Computed values

## AgLi3(0001) (P6_3/mmc), film 9.3 angstroms in thickness
DFT (PBEsol) results
mean nearest-neighbour distance: 2.731 angstrom
z_max − z_min of the slab's atomic positions: 6.859 angstrom
minimum interatomic distance: 2.687 angstrom